Simulation summary

crystal, space group, functional, computed band gap [eV]
Fe2Al, P-3m1, hybrid DFT (HSE06), 0.00